First-principles data

[DFT-PBEsol] Ru(0001) with hcp-site O at one-quarter-monolayer coverage in a (2×2) arrangement, band of the bend of CH bonded to two C and Ru (mixed with the C-C stretch of CH bonded to two C and Ru; the 5th highest in wavenumber of 7 such; 2 modes per cell) at the reacting site after the step RuCp2 → Ru(C5H5)* + C5H5*, in-plane cell area of 1.0 nm² (remark: not checked against measurements; the product may have lower forms): surface-normal component of the infrared intensity per cell = 0.1 km/mol